Computed values

formula	space group	system	method	result	measured
MgLaRhSi2	I-4m2	Zn substituting for Si, 1 in 10	HSE06	energy of substitution 1.37 eV	-
AgInSe2	Pna21	(010) surface, 12.8 Å film	PBEsol	theoretical direct gap E_g,dir 0.735 eV	bulk AgInSe2 (chalcopyrite, I-42d): band gap 1.24 eV (direct)
ScHf3Al8	P3m1	neutral N at an interstitial site, supercell size: 36 atoms	TM	near-Fermi-level density of states (DOS, window half-width ≈ 0.4 eV) 0.383 states/eV per atom	-
TiTaMo4(010) slab	Cmmm	4.8 Å thick layer	r2SCAN	surface formation energy 3.87 J m-2	-
TiPt	P4/mmm	neutral Pt-site vacancy, supercell size: 32 atoms	r2SCAN	near-Fermi-level density of states (DOS, window half-width ≈ 0.4 eV) 0.988 states/eV per atom	-
AuSnSb2	I-42d	-	r2SCAN	near-Fermi-level density of states (DOS, window half-width ≈ 0.2 eV) 0.492 states/eV per atom	-
Hf2TaNbGe2	Immm	(100) surface, 5.7 Å film	PBEsol	near-Fermi-level density of states (DOS, window half-width ≈ 0.2 eV) 1.086 states/eV per atom	-
Sc6Ru5Sn(001) slab	Immm	20.3 Å thick layer	HSEsol	theoretical VBM–CBM gap 0.00 eV	-
La5Si3O	P63/mcm	Cl substitutional on O, site fraction 1/4	HSEsol	near-Fermi-level density of states (DOS, window half-width ≈ 0.4 eV) 0.477 states/eV per atom	-
TaIrSi	Pnma	Pb substitutional on Ta, site fraction 1/8	HSEsol	near-Fermi-level density of states (DOS, window half-width ≈ 0.4 eV) 0.222 states/eV per atom	-
K2YSbS4	P2/m	neutral Y-on-Sb antisite, supercell size: 32 atoms	r2SCAN	mean outward NN displacement Δr around the defect -0.015 angstrom; maximum atomic displacement in the host lattice 0.023 angstrom	-
Ti3FeS6	P-31c	neutral Fe-site vacancy, supercell size: 40 atoms	PBEsol	near-Fermi-level density of states (DOS, window half-width ≈ 0.4 eV) 0.566 states/eV per atom; spin polarisation of the electronic states near the Fermi level 0.92 %; total spin magnetic moment of the cell 3.162 μB; max. atomic spin moment m_s 2.279 μB	-